First-principles data

- reduced-density amorphous InGaZnO$_{4}$ (ρ = 5.24 g cm⁻³), Ga atom (bonded to 5 O at 1.87 to 2.22 Å), quenched structure 6, no defects: r2SCAN with semicore states (remark: such values missed their lab check; a learned potential made the glass) C_Q(⁷¹Ga) -23.3 MHz